## Sn$_{4}$Ge$_{3}$Si$_{3}$ (R3m), shear strain of +5.4% between the [11$\bar{2}$0] and [0001] directions
GGA-PBEsol results
mean NN distance: 2.520 Å
d$_{min}$(Si–first shell): 2.349 Å
distance from Si to its farthest first-shell neighbor: 2.591 Å

## WP2 (C2/m), -2.25% uniaxial strain along [100], other dimensions held
GGA-PBEsol results
mean NN distance: 2.354 Å
d$_{min}$(P–first shell): 2.157 Å
distance from P to its farthest first-shell neighbor: 2.732 Å

## HfMoSe₄ (P3̄m1), +1.5% biaxial strain in the (0001) plane, other dimensions held
PBE+D3(BJ) results
mean NN distance: 2.617 Å
d$_{min}$(Mo–first shell): 2.579 Å
distance from Mo to its farthest first-shell neighbor: 2.582 Å

## Bi2O2Se (I4/mmm), +3% shear strain between [100] and [001]
GGA-PBE results
mean NN distance: 2.506 Å
d$_{min}$(Se–first shell): 3.254 Å
distance from Se to its farthest first-shell neighbor: 3.925 Å

## V$_{3}$S$_{2}$ (R32), same cell size and shape as Ni$_{3}$S$_{2}$
GGA-PBE results
mean NN distance: 2.194 Å
average nearest-neighbor distance at the 8-coordinate V site: 2.445 Å

## PdInSi (I4mm), same cell size and shape as AuInSi
GGA-PBEsol results
mean NN distance: 2.729 Å
average nearest-neighbor distance at the 4-coordinate Pd site: 2.537 Å

## Mo$_{4}$GaSe$_{4}$S$_{4}$ (Cm), -2.25% [001] uniaxial strain, lateral dimensions fixed
GGA-PBEsol results
mean NN distance: 2.356 Å
d$_{min}$(Mo–first shell): 2.317 Å
distance from Mo to its farthest first-shell neighbor: 2.903 Å

## chromium(III) chloride, isolated sheet, in-plane ε$_{xx}$ = ε$_{yy}$ = -1.5%
GGA-PBEsol results
mean NN distance: 2.314 Å
height difference Δz between the highest and lowest atoms: 2.666 Å
d$_{min}$(Cl–first shell): 2.314 Å
distance from Cl to its farthest first-shell neighbor: 2.314 Å

## AlIn$_{2}$N$_{3}$ (P$\bar{3}$m1), same cell size and shape as AlSc$_{2}$N$_{3}$
GGA-PBE results
mean NN distance: 2.157 Å
average nearest-neighbor distance at the 6-coordinate In site: 2.248 Å

## ThCr2Si2-type BaNi$_{2}$As$_{2}$, +2.4% [110] uniaxial strain, lateral dimensions fixed
GGA-PBEsol results
mean NN distance: 2.552 Å
d$_{min}$(Ni–first shell): 2.342 Å
distance from Ni to its farthest first-shell neighbor: 2.342 Å

## SnO, sheet
r²SCAN results
mean NN distance: 2.120 Å
height difference Δz between the highest and lowest atoms: 2.648 Å
cell parameter a: 4.429 Å
length of lattice vector b: 5.636 Å
average nearest-neighbor distance at the 4-coordinate Sn site: 2.253 Å

## Sc$_{5}$PtSb$_{3}$ (P6$_{3}$/mcm), +3% biaxial (0001) strain at constant perpendicular cell length
GGA-PBE results
mean NN distance: 2.923 Å
d$_{min}$(Sc–first shell): 2.771 Å
distance from Sc to its farthest first-shell neighbor: 3.199 Å

## Fe$_{2}$CoPt (Cmcm), shear strain of +1.5% between the [010] and [100] directions
GGA-PBEsol results
mean NN distance: 2.425 Å
d$_{min}$(Pt–first shell): 2.520 Å
distance from Pt to its farthest first-shell neighbor: 2.932 Å

## copper gallium oxide (R$\bar{3}$m), same cell size and shape as CuInO$_{2}$
r²SCAN results
mean NN distance: 1.970 Å
average nearest-neighbor distance at the 6-coordinate Ga site: 2.144 Å

## scandium nitride (P6$_{3}$mc), same cell size and shape as InN
GGA-PBE results
mean NN distance: 2.175 Å
average nearest-neighbor distance at the 4-coordinate Sc site: 2.188 Å

## Rb$_{3}$CuO$_{2}$ (P2$_{1}$/c), shear strain of +4.5% between the [100] and [010] directions
GGA-PBEsol results
mean NN distance: 2.290 Å
d$_{min}$(Cu–first shell): 1.792 Å
distance from Cu to its farthest first-shell neighbor: 1.800 Å